Calculated properties

According to DFT (r2SCAN), cobalt disilicide (Fm-3m) (CaF2-type, under uniaxial tensile stress along [100]) (remark: not checked against measurements; run without spin, though a magnetic state lies lower at the highest stress; in r2SCAN an instability sets in before the peak) has an engineering tensile strain at the peak stress of 57.5 %.